DFT results

ferroelectric orthorhombic hafnium dioxide, W<sub>Hf</sub>, charge -1, spin 3/2, about C1 symmetry, nucleus: O with 3 Hf at 2.10 to 2.23 Å and 1 W at 2.23 Å, 2.23 Å from the atom with the most spin / r²SCAN on HSE06 geometries (remark: the electron may be partly the host's own; in a test radical the isotropic part was over 25% off the all-electron value) / isotropic ¹⁷O hyperfine coupling a -6.84 MHz / axial ¹⁷O hyperfine coupling b (A∥ = a + 2b) 1.28 MHz
the gas-phase protolysis Ir(acac)(CO)2 + HBr → IrBr(CO)2 + Hacac, Hacac: acetylacetone (enol), acac: acetylacetonate / PW6B95-D3(BJ)//ωB97X-D3(BJ) (remark: the same calculation in ωB97M-V missed its lab check on transition metals' reaction enthalpies) / reaction enthalpy at 298 K 66.0 kJ/mol
α-SiO<sub>2</sub>(0001) (quartz) with 9.7 geminal Si–OH groups per nm², C atom (in C2H6In; bonded to 3 H and In; one of 2 alike) of the adsorbed product of the step O-H* + InMe3 → O-InMe2* + CH4, 0.70 nm⁻² coverage / PBEsol ΔSCF on r²SCAN+rVV10 geometries (remark: not checked against measurements; the product may have lower forms) / core-level C 1s binding-energy shift (relative to C bonded to 3 H and In in gaseous InMe3) 0.02 eV
germanium (100)-(2×1) with a single hydrogen on each dimer atom, after 1.6 H per nm² are replaced by fluorine, lateral cell area of 1.28 nm² / r²SCAN+rVV10 / mean Bader charge before the modification (surface Ge bonded to 1 F of the added atoms) 0.31 e / mean Bader charge after the modification (surface Ge bonded to 1 F of the added atoms) 0.66 e / mean length of the intact back bonds to Ge before the modification (surface Ge bonded to 1 F of the added atoms) 2.463 Å / mean length of the intact back bonds to Ge after the modification (surface Ge bonded to 1 F of the added atoms) 2.467 Å